Computed values

Calculations on CuAl2B6 (copper aluminum boride) in R-3m, No. 166 with DFT-r2SCAN yield an average volume per atom of 8.4 Å^3/atom. Calculations on MgSnF4 (magnesium tin fluoride) in Pmn2_1, No. 31 with GLLB-SC (remark: doubtful) yield an orientationally averaged effective hole mass (harmonic average) of 2.424 m_0. With PET-OMAD-S (machine-learned potential), we obtain for Ti2InC in P63/mmc (+1.5% biaxial strain in the (11-20) plane, other dimensions held) a strain energy of 6.176 meV atom⁻¹ and a half-trace of the in-plane stress tensor (compression negative) of 4.322 GPa. Calculations on MgCdZn2O4 (magnesium cadmium zinc oxide) in R3m, No. 160 ((0001)-plane biaxial strain: +1.5%) with DFT-PBE yield an orientationally averaged effective hole mass (harmonic average) of 0.569 m_0, a strain energy of 3.330 meV atom⁻¹ and a half-trace of the in-plane stress tensor (compression negative) of 2.776 GPa. With DFT-PBEsol, we obtain for BaSr2Ti3O9 (barium strontium titanium oxide) in P-3m1, No. 164 ((0001)-plane biaxial strain: +2.25%) a strain perpendicular to the (0001) plane of -1.308 %. With GW (G0W0@PBE), we obtain for wurtzite aluminium arsenide in P6_3mc, No. 186 a calculated Eg^dir of 2.556 eV. Experimentally, AlAs (F-43m) has a smallest direct gap of 3.0 eV (298 K). Calculations on boron nitride (BN) in P-6m2, No. 187 ((0001)-plane biaxial strain: +3%) with rev-vdW-DF2 yield a strain perpendicular to the (0001) plane of 0.047 %. With PBE0@PBE, we obtain for ordered Ge0.5Si0.5C in R3m, No. 160 ((11-20)-plane biaxial strain: -0.5%) a calculated Eg of 2.85 eV. With rVV10, we obtain for germanium(II) telluride (GeTe) in F-43m, No. 216 a mean density of states in a window of roughly ±0.4 eV centred on EF of 0.291 states/eV per atom and a total energy with respect to the NaCl-type structure of 254.2 meV atom⁻¹. Calculations on SbB5N6 in P-6m2, No. 187 with DFT (LDA) yield a mean density of states in a window of roughly ±0.4 eV centred on EF of 0.139 states/eV per atom. Calculations on Al2O3 in R3m (+0.75% uniaxial strain along [11-20]) with PET-MAD-S 1.6 (machine-learned potential) yield a strain energy of 0.350 meV atom⁻¹ and a longitudinal stress in uniaxial tension (+) or compression (−) of 1.741 GPa. Calculations on Pb2HfRuO6 (lead hafnium ruthenium oxide) in P4mm, No. 99 (external pressure of 10 GPa) with RPBE yield a mean density of states in a window of roughly ±0.2 eV centred on EF of 0.346 states/eV per atom, a spin polarization around the Fermi energy of -16.51 % and a largest local spin magnetic moment μ_spin of 1.004 Bohr magnetons. With PET-OMat-S+D3(BJ) (machine-learned potential), we obtain for WMoS2Se2 in P3m1, No. 156 an average volume per atom of 18.7 Å^3/atom. Calculations on a sheet of SnI2 with DFT-PBE yield an average in-plane Young's modulus of the sheet of 14.79 N/m. Calculations on a two-dimensional structure of niobium(IV) selenide (NbSe2) (+1% uniaxial strain along the shortest lattice vector) with DFT-PBE yield an electron work function of 5.55 eV. Calculations on HfZrTi2O8 (hafnium zirconium titanium oxide) in Pm, No. 6 with DFT-PBE yield an a of 4.747 Å, a length of lattice vector b of 3.130 Å, a lattice parameter c of 9.517 Å, a ρ_calc of 5.795 g/cm3, a mean nearest-neighbour (NN) spacing of 2.001 Å and a β (conventional cell) of 90.06 deg. With AM05, we obtain for red copper oxide (Cu2O) in Pn-3m, No. 224 (+2.4% biaxial strain parallel to (001), zero out-of-plane strain) a strain energy of 11.87 meV atom⁻¹ and a half-trace of the in-plane stress tensor (compression negative) of 5.699 GPa. With HSE06@PBE, we obtain for a sheet of CaSnO2 (-1.6% biaxial strain in its plane) a calculated Eg of 2.64 eV. With HSE06@PBE, we obtain for AlB2N3 in C2/m, No. 12 (external pressure of 1 GPa) a calculated Eg of 4.37 eV. With PBE+D3(BJ), we obtain for Nb2S3Se in P-6m2 (P3m1 order with 15% unlike pairs) (remark: doubtful) a mean density of states in a window of roughly ±0.4 eV centred on EF of 0.691 states/eV per atom. With DFT-PBEsol, we obtain for Sr2FeO3Cl in P4/nmm, No. 129 a net magnetic moment μ of 0.62 μB/atom. With MACE-MPA-0 (machine-learned potential), we obtain for CoAl7 in Pmmm (remark: without LO-TO splitting) a maximum zone-center phonon frequency (no LO-TO splitting) of 383 cm^-1. With DFT-PBEsol, we obtain for Mg3Sb2 in P-3m1 (-1.5% biaxial strain in the (0001) plane) a lowest zone-center optical phonon frequency (negative if imaginary) of 78.27 cm^-1. Calculations on Sr2NbTiO6 (strontium niobium titanium oxide) in P4/mmm, No. 123 (external pressure of 2 GPa) with LAK yield a mean density of states in a window of roughly ±0.2 eV centred on EF of 0.195 states/eV per atom. Calculations on ordered Hf0.5Zr0.5O2 in P-4m2, No. 115 (uniaxial strain ε = +1.2% along [001]) with DFT-PBEsol yield an average volume per atom of 11.0 Å^3/atom. Calculations on TaNb2WO8 in P-1 (-1% uniaxial strain along [010]) with vdW-DF2 yield a mean density of states in a window of roughly ±0.4 eV centred on EF of 0.436 states/eV per atom. Calculations on a two-dimensional structure of ordered GaSe0.5S0.5 (isotropic in-plane strain of +2%) with DFT-PBEsol yield a mean nearest-neighbour (NN) spacing of 2.423 Å, a thickness d from the bottommost to the topmost atom of 4.658 Å, a d_min(Ga–first shell) of 2.391 Å and a longest Ga–X distance (X = first-shell neighbor) of 2.466 Å. Calculations on PbSc2TiO6 (lead scandium titanium oxide) in R32, No. 155 (external pressure of 6 GPa) with r²SCAN+rVV10 yield a calculated Eg^dir of 1.894 eV. Calculations on the Y-Co-Ga compound YCoGa5 in P4/mmm, No. 123 with DFT-PBEsol (remark: doubtful: it includes the strain energy of another functional's geometry) yield a formation energy per atom of -0.50 eV atom⁻¹. With DFT-PBEsol, we obtain for Cs2BaSnBr5Cl in Amm2, No. 38 a formation energy per atom of -1.74 eV atom⁻¹. Calculations on ordered Si0.5Sn0.5 in Pmma, No. 51 (uniaxial strain ε = -3% along [010]) with DFT (LDA) yield an a of 4.156 Å, a length of lattice vector b of 4.094 Å, a lattice parameter c of 6.056 Å, a ρ_calc of 4.731 g/cm3, a mean nearest-neighbour (NN) spacing of 2.484 Å and a d_min(Si–first shell) of 2.416 Å. With DFT-PBEsol, we obtain for ordered Cd0.8Hg0.2Se in Imm2, No. 44 a K0 of 52 GPa.